Formula	Symmetry	Case	Functional	Remark	Result
orthorhombic Mg₄Te₃S	Pmm2	temperature: 300, mass of: S, mass: 127.6	Boltzmann equation in r2SCAN, with S's mass set to 127.6	-	orientation-averaged phonon thermal conductivity at 300 K from the Boltzmann transport equation using r²SCAN and a modified mass for one element 11.91 W m⁻¹ K⁻¹; maximum directional κL at 300 K from the r2SCAN phonon Boltzmann transport equation with one element's mass modified 12.96 W m⁻¹ K⁻¹; lowest directional κL at 300 K (r2SCAN, phonon BTE, mass of one element altered) 11.10 W m⁻¹ K⁻¹; κ_lat anisotropy ratio (max/min) at 300 K from the r2SCAN phonon BTE with mass substitution on a single element 1.17; r2SCAN BTE isotope-pure κph at T = 300 K, averaged over directions, with one element assigned a different mass 12.51 W m⁻¹ K⁻¹; mean relative phonon linewidth at 300 K (BTE, r2SCAN, one element's mass changed) 0.86 %
Pd2Sb	Cmc21	(110) surface	r2SCAN	-	surface energy γ 0.95 J/m2
SnIrTe	P21/c	(100) surface	r2SCAN+rVV10	-	ionisation energy 5.09 eV
Y3Rh4Hg	R-3m	-	PBEsol	-	shear modulus 45 GPa; Young's modulus E 122 GPa
FeB-type HfSi	Pnma	-	the Boltzmann equation for a metal (on r2SCAN's electron-phonon coupling, with PBEsol's spin-orbit correction)	-	300 K mean free path of conduction electrons 18.2 nm; ρph(300 K) 24.23 uOhm cm; ρ(300 K) for 8 nm × 8 nm wire (r2SCAN, SOC-corrected where applicable) 63.6 uOhm cm; Drude relaxation time at 300 K (r2SCAN, with any spin-orbit correction) 35.0 fs; ratio of worst-direction to best-direction resistivity in r2SCAN, after any SOC correction 1.28; ρph(300 K) along the best-conducting direction (r2SCAN, SOC-corrected where applicable) 21.61 uOhm cm
monoclinic LuWO₄	P2/c	-	r2SCAN+U	without scattering by spins	BTE-calculated LTC along the a axis at 300 K using r2SCAN+U 7.47 W m⁻¹ K⁻¹; lattice contribution to the thermal conductivity along b at 300 K (Peierls–Boltzmann equation, r2SCAN with a Hubbard U correction) 4.53 W m⁻¹ K⁻¹; κL along c at 300 K (r2SCAN+U, phonon BTE) 7.73 W m⁻¹ K⁻¹; lattice thermal conductivity along the most conductive direction at 300 K (BTE, r2SCAN+U) 8.14 W m⁻¹ K⁻¹; directionally averaged isotopically pure lattice thermal conductivity κ_lat at 300 K from the Boltzmann transport equation with r²SCAN+U 6.62 W m⁻¹ K⁻¹
monoclinic Cu₂ZnGeSe₂S₂	C2	-	HSE06	-	net magnetization 0.00 μB/atom
CdInAsS	R3m	-	strained cells' levels (r2SCAN, without spin-orbit coupling)	-	deformation potential E_def of the valence band 2.8 eV
PbZrS3	Pnma	(001) surface	r2SCAN+rVV10	-	surface energy γ 0.29 J/m2
orthorhombic Li₆MgSn₂	Pnnm	-	r2SCAN	-	current spin polarization (I_maj − I_min)/(I_maj + I_min) 0.00 %; smallest unscreened plasma frequency for any polarisation direction 2.44 eV; plasma frequency maximized over polarization directions 3.20 eV; resistivity–MFP product 43.6 10⁻¹⁶ Ω m²; resistivity–mean free path product along the most favorable axis 32.8 10⁻¹⁶ Ω m²; (ρλ)_max (worst axis) 60.0 10⁻¹⁶ Ω m²
CaNiP2O7	P-1	temperature: 300	Boltzmann equation in PBEsol	without scattering by spins	isotropic average of κph at T = 300 K from the Peierls-Boltzmann equation at the PBEsol level 2.00 W m⁻¹ K⁻¹; smallest principal value of the PBEsol BTE lattice thermal conductivity tensor at 300 K 1.60 W m⁻¹ K⁻¹; max/min anisotropy ratio of κ_lat at 300 K from Boltzmann transport calculations using the PBEsol functional 1.48
eta-MgZn₂	P6₃/mmc	-	r2SCAN+rVV10, from the Fermi surface	-	⟨ωp⟩ 5.30 eV